DFT results

## Ru5CuAl6 (Cmmm), neutral Ru vacancy (site 2 of 3), 24-atom cell
DFT (PBEsol) results
DOS near E_F (about ±0.4 eV): 0.417 states/eV per atom

## WRuSi (P31m), neutral W vacancy, 27-atom cell, from the pure elements
BLYP results
remark: doubtful: it includes the strain energy of another functional's geometry
E_f: 0.18 eV

## diantimony trisulfide (R-3m), nanosheet, 2-layer-thick film
PBE+D3 results
harmonic mean of the directional hole effective masses: 0.708 m_e

## zincblende aluminum monophosphide(110), 9.7-Å-thick slab
DFT-LDA results
E_vac − E_VBM: 5.77 eV

## HfTiGe2Si2 (C2)
DFT (PBE) results
theoretical bandgap: 0.00 eV

## LiC(010) (Immm), 9.6-Å-thick slab
DFT (PBEsol) results
mean distance to the closest neighbouring atom: 1.708 angstrom
extent of the slab's atomic coordinates along the surface normal: 8.220 angstrom
minimum atomic pair distance r_min: 1.259 angstrom

## ordered Ta0.5Nb0.5Al3 (C2/m), neutral Nb on the Al site (next to 8 Al, 1 Nb and 3 Ta), supercell of 24 atoms
DFT (PBE) results
average outward breathing displacement of the defect's nearest neighbours: -0.003 angstrom
maximum host-atom displacement: 0.051 angstrom

## CaCdCl4 (C2/m)
PBE+D3 results
atomic volume: 26.3 Å³/atom

## Ga5P4As (Imm2), (100) surface, 5.9 Å film
DFT (PBE) results
E_vac − E_VBM: 5.32 eV

## aluminium arsenide, (10-10)-oriented slab, t ≈ 14 Å, outermost As atoms replaced with Sb
WC results
electron affinity (EA): 3.85 eV

## molybdic anhydride-II (P2_1/m), O-site P (site 2 of 3), 1 of 24 replaced
HSE06 hybrid DFT results
remark: doubtful
theoretical largest spacing between adjacent energy levels near the Fermi level: 0.643 eV
total magnetic moment per cell: 0.500 μB
maximum local spin moment: 0.134 μB
experiment: undoped MoO3 (Pnma): band gap 2.9 eV (crystalline)

## Sc2TiRu3 (P-3m1)
DFT (PBEsol) results
mixing energy relative to ScRu and TiRu in the Pm-3m structure: 1.431 meV/atom

## ordered Cd0.5Zn0.5Te(11-20) (P3m1), 8.8-Å-thick slab
DFT-LDA results
electron affinity (EA): 3.56 eV

## ScBi2AlO6 (R3), Bi-site Sn (site 1 of 2), 1 of 6 replaced
HSE06 hybrid DFT results
theoretical occupied-unoccupied gap: 0.859 eV
maximum local spin moment: 0.388 μB

## hcp elemental iron(10-10), 12.8-Å-thick slab
PET-OMAD-S (machine-learned potential) results
surface energy per unit area: 3.26 J/m^2
experiment: Fe (phase not stated): mean surface energy 1.95 J/m² (solid-vapor surface)

## iron tetraboride(010) (Pnnm), 10.5-Å-thick slab
DFT (PBEsol) results
remark: doubtful
surface energy per unit area: 3.83 J/m^2